Computed values

compound  space group  system  functional  remark  result
epsilon-Ag3Sn  #59  (100) surface plane, 9.6-Å-thick slab  DFT (PBEsol)  -  near-Fermi-level density of states (DOS, window half-width ≈ 0.2 eV) 0.270 states/eV per atom
InBP2  #156  -  DFT (PBE)  -  near-Fermi-level density of states (DOS, window half-width ≈ 0.2 eV) 0.102 states/eV per atom
HfVSe4  #10  2D sheet, 1 layer thick  DFT (PBEsol)  -  near-Fermi-level density of states (DOS, window half-width ≈ 0.2 eV) 0.472 states/eV per atom; spin polarization near the Fermi level 77.41 %; largest local magnetic moment (spin contribution) 1.155 μ_B
NiRu  P4/mmm  (101) surface, 10.5 Å film  DFT (PBEsol)  -  near-Fermi-level density of states (DOS, window half-width ≈ 0.2 eV) 1.450 states/eV per atom
TiMo  #65  (100) surface plane, 7.9-Å-thick slab  DFT-LDA  -  near-Fermi-level density of states (DOS, window half-width ≈ 0.2 eV) 1.292 states/eV per atom
MnP-type tungsten phosphide  -  -  DFT (PBE)  -  near-Fermi-level density of states (DOS, window half-width ≈ 0.2 eV) 0.415 states/eV per atom
In2BSb3  #44  -  DFT (PBEsol)  -  near-Fermi-level density of states (DOS, window half-width ≈ 0.2 eV) 0.083 states/eV per atom
ZrTa2C3  #71  -  DFT (PBE)  -  near-Fermi-level density of states (DOS, window half-width ≈ 0.2 eV) 0.293 states/eV per atom
MgRh  -  slab cut parallel to the (110) plane, about 11 Å thick, with iridium in place of the outermost rhodium  DFT (PBE)  -  near-Fermi-level density of states (DOS, window half-width ≈ 0.2 eV) 0.952 states/eV per atom
L12 PdAu3  #221  (111) surface plane, 7.0-Å-thick slab  DFT (PBE)  doubtful  near-Fermi-level density of states (DOS, window half-width ≈ 0.2 eV) 0.257 states/eV per atom
CuSn4  #68  (110) surface plane, 8.5-Å-thick slab  DFT (PBE)  -  near-Fermi-level density of states (DOS, window half-width ≈ 0.2 eV) 0.433 states/eV per atom
ordered PtGe0.5Si0.5  -  slab cut parallel to the (001) plane, thickness ≈ 11 Å, indices referred to the ordered cell, Pb substituted for the outermost Si  vdW-DF-C09  doubtful  near-Fermi-level density of states (DOS, window half-width ≈ 0.2 eV) 0.256 states/eV per atom
ordered Zr0.5Ti0.5Si  -  slab cut parallel to the (010) plane, thickness ≈ 14 Å, indices referred to the ordered cell, Ta substituted for the outermost Zr  DFT (PBE)  -  near-Fermi-level density of states (DOS, window half-width ≈ 0.2 eV) 0.566 states/eV per atom
ordered Ta0.5Nb0.5Ru  #10  -  rev-vdW-DF2  -  near-Fermi-level density of states (DOS, window half-width ≈ 0.2 eV) 0.554 states/eV per atom
MnFeNi  #107  (110) surface plane, 8.6-Å-thick slab  DFT (PBEsol)  doubtful  near-Fermi-level density of states (DOS, window half-width ≈ 0.2 eV) 1.230 states/eV per atom; spin polarization near the Fermi level -7.09 %; largest local magnetic moment (spin contribution) 3.680 μ_B
NbCoNiSi2  #119  -  DFT (PBE)  -  near-Fermi-level density of states (DOS, window half-width ≈ 0.2 eV) 0.613 states/eV per atom; spin polarization near the Fermi level 24.66 %; largest local magnetic moment (spin contribution) 0.241 μ_B